DFT results

According to LDA, ZrV19Mo4Si8 [I-4m2] has a DOS within ~0.4 eV of EF of 1.101 states/eV per atom. According to GGA-PBEsol, ZrFeGa5 [P4/mmm] has a DOS within ~0.4 eV of EF of 0.400 states/eV per atom. According to LDA, Mn2FeCo [Pmm2] has a DOS within ~0.4 eV of EF of 1.214 states/eV per atom. According to HSE, neutral Sc(Nb) in Ba3ScNb2O9 [P-3m1] (45-atom supercell) (remark: doubtful: the average over energy may be far from the value at the Fermi level itself, and can even change the other way) has a DOS within ~0.4 eV of EF of 0.141 states/eV per atom. According to r²SCAN, Mg2AuGa2 [C2/m] has a DOS within ~0.4 eV of EF of 0.284 states/eV per atom. At the WC level, a sheet of HfTaS2TeSe shows a DOS within ~0.4 eV of EF of 0.401 states/eV per atom. According to r²SCAN, Ni7SiAl8 [Fd-3m] (distant dopant pair) has a DOS within ~0.4 eV of EF of 0.322 states/eV per atom and a pair interaction energy E_int (negative values indicate attraction) of 0.421 eV. According to r²SCAN, YbCu2 [I41/amd] has a DOS within ~0.4 eV of EF of 0.450 states/eV per atom. At the HSE level, TiCoNi2Al4 [P4/mmm] shows a DOS within ~0.4 eV of EF of 0.321 states/eV per atom. According to HSE, Ru4Bi7Pb [Cm] has a DOS within ~0.4 eV of EF of 0.317 states/eV per atom. At the r²SCAN level, TaMo2CrN2 [P4mm] shows a DOS within ~0.4 eV of EF of 0.375 states/eV per atom, a spin polarisation in the vicinity of the Fermi level of 17.77 % and a maximum site-projected spin moment of 2.409 μ_B. At the LDA level, Bi(Sn) in ZrRhSn [P-62c] (sublattice concentration 1/12) shows a DOS within ~0.4 eV of EF of 0.430 states/eV per atom. At the GGA-PBEsol level, neutral v(As) in Ti4As3 [I-43d] (28-atom supercell) shows a DOS within ~0.4 eV of EF of 0.742 states/eV per atom. At the r2SCAN+D3(BJ)-ATM level, Ti6CuGa2 [P-62m] shows a DOS within ~0.4 eV of EF of 1.034 states/eV per atom. At the GGA-PBEsol level, O(N) (site 4 of 7) in Hf4Zr2TiN7 [R3m] (4.76% O-doped) shows a DOS within ~0.4 eV of EF of 0.332 states/eV per atom. At the vdW-DF3-opt2 level, Y2Zn2Al [P4/mbm] shows a DOS within ~0.4 eV of EF of 0.833 states/eV per atom. At the optB88-vdW level, W(Au) in B11 TiAu [P4/nmm] (sublattice concentration 1/16) shows a DOS within ~0.4 eV of EF of 0.734 states/eV per atom. At the OFR2 level, In substituting for Sc (site 1 of 2) in Sc3SiS2 [C2/m] (1 in 15) shows a DOS within ~0.4 eV of EF of 0.359 states/eV per atom. According to GGA-PBEsol, neutral F(i) in Rb2NiF5 [P4/mmm] (32-atom supercell) has a DOS within ~0.4 eV of EF of 0.274 states/eV per atom. At the GGA-PBEsol level, a neutral S vacancy in Y8PSe4S3 [R-3m] (32-atom cell) shows a DOS within ~0.4 eV of EF of 0.417 states/eV per atom. At the LDA level, neutral C(i) in YGe [C2/c] (32-atom supercell) shows a DOS within ~0.4 eV of EF of 0.562 states/eV per atom. At the LAK level, neutral v(O) in rutile-type IrO2 (24-atom supercell) shows a DOS within ~0.4 eV of EF of 0.477 states/eV per atom. At the HSE level, Al4HfZr2C6 [R-3m] shows a DOS within ~0.4 eV of EF of 0.117 states/eV per atom. At the GGA-PBEsol level, W(In) in AgInSe2 [R-3m] (sublattice concentration 1/7) shows a DOS within ~0.4 eV of EF of 0.343 states/eV per atom. According to TM, Ti3In [Pm-3n] has a DOS within ~0.4 eV of EF of 1.427 states/eV per atom. According to r²SCAN, Pd(Ni) in HfNi4Au [F-43m] (sublattice concentration 1/16) has a DOS within ~0.4 eV of EF of 0.666 states/eV per atom. According to LDA (VWN), Li(Cu) in Ti2TaCu6 [P6/mmm] (16.7% Li-doped) has a DOS within ~0.4 eV of EF of 0.615 states/eV per atom. At the GGA-PBEsol level, Nb(Ta) (next to 12 Co, 3 Ta and 1 W) in ordered TaW0.5Mo0.5Co4 [P3m1] (sublattice concentration 1/6) shows a DOS within ~0.4 eV of EF of 1.491 states/eV per atom, a net μ_spin per cell of 0.000 μ_B and a maximum site-projected spin moment of 0.000 μ_B. At the r²SCAN level, Al(Ni) in perovskite LaNiO3 [R-3c] (sublattice concentration 1/8) (remark: doubtful: the cells may be in different spin or electronic states, so their differences needn't come from the stated change) shows a DOS within ~0.4 eV of EF of 0.122 states/eV per atom. At the LDA level, Fe(Ni) (next to 3 Al, 1 Cu, 4 Hf and 3 Ni) in Hf2Ni3CuAl2 [P3m1] (16.7% Fe-doped) shows a DOS within ~0.4 eV of EF of 0.625 states/eV per atom. According to GGA-PBEsol, Ti2V2Si3 [C2/m] has a DOS within ~0.4 eV of EF of 0.647 states/eV per atom. According to GGA-PBEsol, Ta5NbC6 [P-3m1] has a DOS within ~0.4 eV of EF of 0.299 states/eV per atom.